Formula & Case & Theory & Remark & Energy difference between interstitial H and the most stable state of H there [eV] \\
\hline
H diffusion along the coincidence interface between Ir (111) and the (0001) face of β-Si₃N₄ & matched at 25:3 surface cells, rotated by 30°, Si3N4 strained by 3.2% and 3.2% & r²SCAN & this method missed its lab check; an idealized interface; some host atoms leave their sites in the lowest form & 0.00 \\